* Mg4Hg2Te3S3 [#1]: LDA (remark: doubtful: it includes the strain energy of another functional's geometry) energy relative to the composition-weighted average of Mg2HgTe3 and Mg2HgS3 in their Cc forms 44.71 meV/atom